Calculated properties

Y8CuAu5Zn2 (I4/mmm) | r²SCAN | mass per unit volume 8.659 g/cm3 | mean distance to the closest neighbouring atom 3.065 Å | a-axis lattice constant 5.057 Å | c-axis lattice parameter 28.35 Å | mean nearest-neighbour (NN) distance of gold for a coordination number of 8 3.092 Å | mean nearest-neighbour (NN) distance of copper for a coordination number of 8 3.072 Å
Mo4Se3Te5 (Cm) | r2SCAN+rVV10 | mass per unit volume 7.295 g/cm3 | mean distance to the closest neighbouring atom 2.617 Å | a-axis lattice constant 28.36 Å | lattice parameter b 3.455 Å | c-axis lattice parameter 5.982 Å | β (conventional cell) 102.2 degrees
TiAlBr5Cl (P1) | r²SCAN | mass per unit volume 4.168 g/cm3 | mean distance to the closest neighbouring atom 2.472 Å | a-axis lattice constant 6.344 Å | lattice parameter b 6.383 Å | c-axis lattice parameter 6.794 Å | mean nearest-neighbour (NN) distance of bromine for a coordination number of 2 2.554 Å
Mn5Fe3Co4Si4 (P-43m) | PBEsol (remark: doubtful) | mass per unit volume 7.713 g/cm3 | mean distance to the closest neighbouring atom 2.382 Å | a-axis lattice constant 5.541 Å | mean nearest-neighbour (NN) distance of manganese for a coordination number of 8 2.401 Å | mean nearest-neighbour (NN) distance of iron for a coordination number of 8 2.397 Å
CdZnPbGeAs4 (I-4) | r²SCAN | mass per unit volume 6.019 g/cm3 | mean distance to the closest neighbouring atom 2.518 Å | a-axis lattice constant 5.919 Å | c-axis lattice parameter 11.93 Å | mean nearest-neighbour (NN) distance of germanium for a coordination number of 4 2.462 Å | mean nearest-neighbour (NN) distance of lead for a coordination number of 4 2.705 Å
LaYbH2O4 (Pm) | r²SCAN | mass per unit volume 6.690 g/cm3 | mean distance to the closest neighbouring atom 1.624 Å | a-axis lattice constant 4.328 Å | lattice parameter b 3.713 Å | c-axis lattice parameter 6.153 Å | β (conventional cell) 108.4 degrees
chalcopyrite AGSe (I-42d) | HSE06 | mass per unit volume 5.554 g/cm3 | mean distance to the closest neighbouring atom 2.484 Å | a-axis lattice constant 6.021 Å | c-axis lattice parameter 11.07 Å | mean nearest-neighbour (NN) distance of silver for a coordination number of 4 2.664 Å [experiment: density 5.7 g/cm³ (chalcopyrite, 298 K), a = 5.985, c = 10.9 Å (chalcopyrite, 298 K)]
Na2AgI2Cl (Immm) | PBEsol | mass per unit volume 4.397 g/cm3 | mean distance to the closest neighbouring atom 2.836 Å | mean nearest-neighbour (NN) distance of chlorine for a coordination number of 6 2.891 Å | mean nearest-neighbour (NN) distance of iodine for a coordination number of 6 3.115 Å
CoSbTe (P2_1/c) | r²SCAN | mass per unit volume 8.177 g/cm3 | mean distance to the closest neighbouring atom 2.532 Å | a-axis lattice constant 6.499 Å | lattice parameter b 6.218 Å | c-axis lattice parameter 6.484 Å | β (conventional cell) 107.1 degrees [experiment: CoSbTe (marcasite type, Pnnm): density 8.11 g/cm³ (298 K, X-ray density)]
CuInSnTe2Se2 (P1) | HSE06 | mass per unit volume 5.571 g/cm3 | mean distance to the closest neighbouring atom 2.554 Å | a-axis lattice constant 5.888 Å | lattice parameter b 5.972 Å | c-axis lattice parameter 7.220 Å | mean nearest-neighbour (NN) distance of tellurium for a coordination number of 3 2.734 Å
Y6NiSiGe (P-6) | r²SCAN | mass per unit volume 5.121 g/cm3 | mean distance to the closest neighbouring atom 3.005 Å | a-axis lattice constant 7.834 Å | c-axis lattice parameter 4.227 Å | mean nearest-neighbour (NN) distance of silicon for a coordination number of 9 3.096 Å | mean nearest-neighbour (NN) distance of germanium for a coordination number of 9 3.129 Å
In3Se2S2 (Imma) | r²SCAN | mass per unit volume 5.228 g/cm3 | mean distance to the closest neighbouring atom 2.638 Å | a-axis lattice constant 7.955 Å | lattice parameter b 8.260 Å | c-axis lattice parameter 10.95 Å | mean nearest-neighbour (NN) distance of sulfur for a coordination number of 4 2.652 Å
Ca2InGaPN (Imm2) | r²SCAN | mass per unit volume 4.053 g/cm3 | mean distance to the closest neighbouring atom 2.292 Å | a-axis lattice constant 5.506 Å | lattice parameter b 5.570 Å | c-axis lattice parameter 16.55 Å | mean shortest distance from N to any other atom 1.951 Å
In8Al4P6Sb5As (Cm) | r²SCAN | mass per unit volume 4.726 g/cm3 | mean distance to the closest neighbouring atom 2.539 Å | a-axis lattice constant 42.72 Å | lattice parameter b 4.282 Å | c-axis lattice parameter 7.393 Å | β (conventional cell) 99.87 degrees
Cr2Co3Ni3S8 (F222) | r²SCAN (remark: doubtful) | mass per unit volume 4.199 g/cm3 | mean distance to the closest neighbouring atom 2.198 Å | a-axis lattice constant 10.37 Å | lattice parameter b 10.42 Å | c-axis lattice parameter 10.44 Å | mean nearest-neighbour (NN) distance of nickel for a coordination number of 4 2.220 Å
MgZnHfO4 (Cm) | HSE06 | mass per unit volume 6.144 g/cm3 | mean distance to the closest neighbouring atom 1.957 Å | a-axis lattice constant 11.21 Å | lattice parameter b 3.263 Å | c-axis lattice parameter 5.121 Å | β (conventional cell) 106.5 degrees
Fe2Pd2Ni5 (C2/m) | r²SCAN | mass per unit volume 9.564 g/cm3 | mean distance to the closest neighbouring atom 2.471 Å | a-axis lattice constant 10.80 Å | lattice parameter b 3.593 Å | c-axis lattice parameter 5.814 Å | β (conventional cell) 108.1 degrees
Mg2Cd6TeSSe6 (P1) | HSE06 | mass per unit volume 4.920 g/cm3 | mean distance to the closest neighbouring atom 2.601 Å | a-axis lattice constant 8.273 Å | lattice parameter b 8.273 Å | c-axis lattice parameter 8.660 Å | mean nearest-neighbour (NN) distance of sulfur for a coordination number of 4 2.556 Å
Pb6S2Te3Se (Cm) | PBEsol | mass per unit volume 8.212 g/cm3 | mean distance to the closest neighbouring atom 3.049 Å | a-axis lattice constant 22.77 Å | lattice parameter b 4.387 Å | c-axis lattice parameter 7.596 Å | β (conventional cell) 109.5 degrees
Pb12S10TeSe (C2/m) | HSE06 | mass per unit volume 7.600 g/cm3 | mean distance to the closest neighbouring atom 2.955 Å | a-axis lattice constant 14.14 Å | lattice parameter b 12.81 Å | c-axis lattice parameter 7.379 Å | β (conventional cell) 99.91 degrees
Ta4Se7S (Cm) | rVV10 | mass per unit volume 8.001 g/cm3 | mean distance to the closest neighbouring atom 2.596 Å | a-axis lattice constant 25.50 Å | lattice parameter b 3.511 Å | c-axis lattice parameter 6.084 Å | β (conventional cell) 94.15 degrees
Cu10Hg4AlGa (Cmmm) | r²SCAN | mass per unit volume 11.24 g/cm3 | mean distance to the closest neighbouring atom 2.565 Å | lattice parameter b 12.59 Å | mean nearest-neighbour (NN) distance of aluminum for a coordination number of 8 2.514 Å | mean nearest-neighbour (NN) distance of gallium for a coordination number of 8 2.499 Å
Pt4AgPdGe2 (Cm) | r²SCAN | mass per unit volume 15.16 g/cm3 | mean distance to the closest neighbouring atom 2.488 Å | mean nearest-neighbour (NN) distance of palladium for a coordination number of 13 2.882 Å | mean nearest-neighbour (NN) distance of silver for a coordination number of 13 2.866 Å
Zr3ScFeCo3 (C2/c) | r²SCAN | mass per unit volume 7.076 g/cm3 | mean distance to the closest neighbouring atom 2.745 Å | a-axis lattice constant 6.371 Å | lattice parameter b 12.74 Å | c-axis lattice parameter 6.374 Å | β (conventional cell) 90.24 degrees
SnTi2Se6 (P-31m) | r2SCAN+D3(BJ) | mass per unit volume 5.418 g/cm3 | mean distance to the closest neighbouring atom 2.585 Å | a-axis lattice constant 6.360 Å | c-axis lattice parameter 6.022 Å | mean nearest-neighbour (NN) distance of titanium for a coordination number of 6 2.572 Å
Y6Zn3SiGe2 (C2/m) | r²SCAN | mass per unit volume 5.634 g/cm3 | mean distance to the closest neighbouring atom 3.062 Å | a-axis lattice constant 10.18 Å | lattice parameter b 6.883 Å | c-axis lattice parameter 7.832 Å | β (conventional cell) 104.0 degrees
Y5SiTe5 (C2/m) | r²SCAN | mass per unit volume 5.396 g/cm3 | mean distance to the closest neighbouring atom 2.972 Å | a-axis lattice constant 13.71 Å | lattice parameter b 6.111 Å | c-axis lattice parameter 8.615 Å | β (conventional cell) 108.7 degrees
InAlBSb3 (Cm) | r²SCAN | mass per unit volume 5.285 g/cm3 | mean distance to the closest neighbouring atom 2.473 Å | a-axis lattice constant 7.298 Å | lattice parameter b 12.70 Å | c-axis lattice parameter 7.408 Å | β (conventional cell) 108.6 degrees
BaSrMg2Ag2 (Fmm2) | r²SCAN | mass per unit volume 4.504 g/cm3 | mean distance to the closest neighbouring atom 3.085 Å | mean nearest-neighbour (NN) distance of barium for a coordination number of 9 3.630 Å | mean nearest-neighbour (NN) distance of strontium for a coordination number of 9 3.553 Å
MnVSn2Se8 (P-1) | r2SCAN+rVV10 (remark: not the ground state) | mass per unit volume 5.741 g/cm3 | mean distance to the closest neighbouring atom 2.559 Å | a-axis lattice constant 6.875 Å | lattice parameter b 6.985 Å | c-axis lattice parameter 7.437 Å | mean nearest-neighbour (NN) distance of manganese for a coordination number of 6 2.536 Å
Ag2Cu4BiAsSe8 (Amm2) | r²SCAN | mass per unit volume 6.020 g/cm3 | mean distance to the closest neighbouring atom 2.445 Å | a-axis lattice constant 8.225 Å | lattice parameter b 8.229 Å | c-axis lattice parameter 11.29 Å | mean nearest-neighbour (NN) distance of arsenic for a coordination number of 4 2.459 Å
BaPbAl4O8 (Pm) | r²SCAN | mass per unit volume 4.724 g/cm3 | mean distance to the closest neighbouring atom 1.856 Å | a-axis lattice constant 5.132 Å | lattice parameter b 8.604 Å | c-axis lattice parameter 5.284 Å | β (conventional cell) 119.0 degrees